Computed values

r2SCAN gives a hydroxyl's H at interstitial H (charge -1; with two electrons trapped on metals) in low-density a-InGaZnO₄ (ρ = 4.75 g/cm³) (remark: such values missed their lab check, which had only other elements; a learned potential made the glass; some sites may ionize in a larger cell; some sites include a lasting rearrangement of the glass; most sites are probably less stable than at charge +1) an unsigned quadrupolar coupling C_Q of the ²H nucleus, average of 32 sites of 0.255 MHz, an unsigned quadrupolar coupling C_Q of the ²H nucleus, lowest value among 32 sites of 0.161 MHz, a maximum magnitude of the ²H quadrupolar coupling constant C_Q over 32 sites of 0.319 MHz, a spread (1 s.d.) in the absolute value of the nuclear quadrupole coupling constant C_Q of ²H among 32 sites of 0.048 MHz, a mean magnitude of the ²H quadrupolar coupling constant C_Q over the 4 sites whose O is bonded to 2 In and 1 Zn of 0.291 MHz and a mean magnitude of the ²H quadrupolar coupling constant C_Q over the 6 sites whose O is bonded to 1 In and 1 Ga of 0.221 MHz.